Simulation summary

GGA-PBEsol predicts that the band of the Hf-N stretch of N bonded to two C and Hf (mixed with the skeletal bend at N bonded to two C and Hf; N-C stretch of CH2 bonded to C and N; the lower in wavenumber of 2 such; 2 modes per cell) at the reacting site before the step O-H* + O-Hf(NEtMe)3* → (O)2Hf(NEtMe)2* + HNEtMe (earlier: Hf(NEtMe)4 binds at O-H and loses NEtMe as HNEtMe) on a-SiO2 surface at a coverage of 4.1 OH/nm² (cell covering 1.5 square nanometres) (remark: one small patch, and a learned potential made the glass) has a ⟨d⟩ of the stretching bonds of 2.044 Å.